| compound | space group | case | theory | ionization energy [eV] |
|---|---|---|---|---|
| ZrS₂Br₂ | P-1 | free-standing 2D crystal, 2L | HSE06+D3(BJ) | 6.73 |
| CuC₄N₂H₄Cl₂ | C2/m | free-standing 2D crystal, number of layers: 1 | BEEF-vdW | 5.86 |